Simulation summary

| formula | symmetry | method | energy of formation [eV/atom] |
|---|---|---|---|
| ZnMnFe$_{4}$O$_{8}$ | F-43m | r²SCAN+U | -1.8 |
| AgBSeS | I2$_{1}$2$_{1}$2$_{1}$ | r²SCANh | -0.3 |
| Co$_{9}$Pd | Amm2 | r2SCAN | 0.0 |
| Ti$_{2}$CBi | P6$_{3}$/mmc | r2SCAN | -0.6 |
| arsenic pentachloride (AsCl$_{5}$) | Pmmn | r²SCAN+D4 | -0.6 |
| GdCu$_{2}$Sn$_{2}$ | P4/nmm | r2SCAN | -0.4 |
| CuFe$_{2}$VS$_{4}$ | Fmm2 | r²SCAN+rVV10 | -0.7 |
| Rb$_{2}$MnBr$_{4}$ | P4/mmm | r²SCAN+U | -1.6 |